Simulation summary

a-SiO₂ with a surface OH coverage of 4.1 per nm², reaction O-[C3H9Si]* + HfCp2Me2 → O-Hf(C5H5)2Me* + [C3H9Si]Me (HfCp2Me2 = bis(cyclopentadienyl)dimethylhafnium) at a full inhibitor layer of (dimethylamino)trimethylsilane (bound by SiMe3(NMe2) + H* → SiC3H9* + C2H7N; 2.8 per nm²), less one molecule per cell,, 1.45 nm² surface unit cell
functional: r²SCAN+rVV10
remark: an unconfirmed saddle; one patch of a glass that a learned potential made; the slab has a lower form
Si–C distance of the forming or breaking bond in the activated complex: 2.18 Å
Hf–O distance of the forming or breaking bond in the activated complex: 4.74 Å
Si–O distance of the forming or breaking bond in the activated complex: 1.90 Å
Hf–C distance of the forming or breaking bond in the activated complex: 2.37 Å